Computed values

Compound, System, Theory, Remark, Core-level Hf 4f7/2 binding-energy shift (relative to the substrate's own line) [eV]
bare amorphous HfO2, "surface Hf atom (bonded to 5 O, and to S of the adsorbate; 1.7 Å below the adsorbate-free surface's top heavy atom) beside reacted EtSH (split into C2H5S (on Hf) and H (on O)), coverage 0.84 per nm²", PBEsol ΔSCF on r2SCAN+rVV10 geometries, "its lab check passed, but had no case like this; one small patch, and a learned potential made the glass; other products may be lower; less sure for a transition metal in a compound", -0.19